Simulation summary

Crystal & Space group & Functional & Result \\
\hline
double perovskite CaSr₂TeO₆ & - & DFT-r2SCAN & effective mass of holes at 23° to the a-axis 7.4 m0; effective mass of holes in the b direction 9.6 m0; valence-band hole effective mass at an angle of 23° to the reciprocal axis c* 12 m0 \\
MgIBr & P2₁/m & r2SCAN+rVV10 & heat of formation -1.45 eV/atom \\
Sc₆Ge₂TeS₃ & C2/m & DFT-r2SCAN & computed energy band gap 0.00 eV \\
In₅IrTh & P4/mmm & DFT-r2SCAN & Ir–In nearest-neighbor distance 2.77 Å; NN In–In separation 2.93 Å; Th–In nearest-neighbor distance 3.29 Å \\
VRh4CuGa2 & P4/mmm & DFT-r2SCAN & Rh–Ga nearest-neighbor distance 2.57 Å; V–Rh nearest-neighbor distance 2.57 Å; Rh–Cu nearest-neighbor distance 2.60 Å \\
Rb3Ac2PuO6 & C2/m & DFT-r2SCAN & effective mass of electrons at an angle of 3° to the crystallographic a axis 0.39 m0; conduction-band effective mass normal to that direction 0.50 m0 \\
FeLiRb₂Cl₆ & Fm-3m & r2SCAN+U & energy separation to the next valence band of the same spin 0.00 eV \\
Sc5TaRu6 & Cmmm & DFT-r2SCAN & wavelength at the reflectance minimum 730 nm; reflectance R(λ_dip) 37 % \\
Cu2HgGeSeS3 & Cm & r2SCAN shifted to the HSE06 gap & refractive index at 589 nm for light polarized along b 3.22; refractive index at 589 nm in a direction 3° from the a axis 3.28; refractive index (589 nm, nearly ⊥ ab plane) 3.38 \\
Ga₃RhHf₄ & Pmm2 & DFT-r2SCAN & 5d-projected electron count per Hf site in the occupied bands 2.9; DOS-weighted average of E − EF over occupied Hf 5d states -2.05 eV; 4d-projected electron count per Rh site in the occupied bands 8.2; DOS-weighted average of E − EF over occupied Rh 4d states -3.21 eV; 4s-projected electron count per Ga site in the occupied bands 1.0; DOS-weighted average of E − EF over occupied Ga 4s states -7.00 eV \\
Ga₂Pt₉Ta & P4/mmm & DFT-r2SCAN & computed Eg^SOC 0.00 eV \\
Ba3Pd2 & R-3 & DFT-r2SCAN & Fermi-level DOS projected onto Ba 5d orbitals (per eV per Ba atom) 0.64; Fermi-level DOS projected onto Pd 4d orbitals (per eV per Pd atom) 0.082 \\